Calculated properties

r2SCAN run on LiSn2As2 (lithium tin arsenide) (space group R-3m, no. 166) finished: least plasma energy over polarisations = 3.17 eV, share of sunlight that a flat surface absorbs = 57 %, plasmonic quality −ε1/ε2 at 300 nm = 0.61, reflectance at 300 nm = 62 %, transmittance of daylight through a film 10 nm thick = 29 %
PBEsol, harmonic run on CuNiMn2O6 (copper nickel manganese oxide) (space group R3, no. 146) finished: lowest optical phonon at Γ (negative if imaginary) by PBEsol = 165 cm⁻¹, highest phonon at Γ without the LO shift by PBEsol = 623 cm⁻¹, lowest phonon among the waves that double the cell (negative if imaginary) by PBEsol = 85 cm⁻¹, most imaginary phonon (negative, or 0 if there is none) by PBEsol = 0 cm⁻¹, top of the phonon spectrum by PBEsol = 629 cm⁻¹, mean phonon frequency by PBEsol = 376 cm⁻¹
LDA run on Zr7Sn intermetallic (space group P4/mmm, no. 123) finished: energy of formation = -0.18 eV/atom
r2SCAN+rVV10 run on LaTe5 (lanthanum telluride) (space group P4/nmm, no. 129) finished: density = 6.55 g/cm³, energy above competing phases = 57 meV/atom, cohesive energy = 3.57 eV/atom, states at Fermi level = 0.48 per eV per atom
r2SCAN run on Cu3Au-type Pt3In finished: mean absorption of a small sphere in water from 700 to 1350 nm = 4.0 μm² per μm³, mean absorption of a small sphere in water from 400 to 700 nm = 12.3 μm² per μm³
HSE06 run on NaAcTi2O6 (sodium actinium titanium oxide) (space group Amm2, no. 38) finished: theoretical band gap = 3.62 eV
anisotropic Eliashberg theory in r2SCAN run on NaSrRh4B4 (sodium strontium rhodium boride) (space group F222, no. 22) finished: superconducting temperature by anisotropic Eliashberg theory in r2SCAN = 0.0 K
phonons alone in PBEsol, at 300 K run on KRuP (potassium ruthenium phosphide) (space group P4/nmm, no. 129) finished: mean free path of electrons at 300 K = 14.3 nm
HSE06+D3 run on InSCl (space group Pmmn, no. 59) finished: net moment = 0.00 μB/atom
PET-MAD run on Hf6RuAl2 intermetallic (space group P-62m, no. 189) finished: rise of pressure for each kelvin at fixed volume and 300 K by a learned potential = 2.23 MPa/K
r2SCAN+rVV10 run on Ba3Hg3Si2O8 (space group C2/m, no. 12) finished: theoretical band gap = 1.97 eV
r2SCAN, of the electrons alone, at long wavelengths run on Ba2CaF6 (barium calcium fluoride) (space group I4/mmm, no. 139) finished: refractive index = 1.505, birefringence = 0.008
r2SCAN+rVV10 run on CsCl-type thallous chloride finished: net moment = 0.00 μB/atom
r2SCAN run on WBeB (tungsten beryllium boride) (space group P-6m2, no. 187) finished: net moment = 0.00 μB/atom
r2SCAN run on LiCuAl2 intermetallic (space group P-3m1, no. 164) finished: net moment = 0.00 μB/atom
r2SCAN run on La3BS6 (space group Cmc21, no. 36) finished: energy of formation = -1.96 eV/atom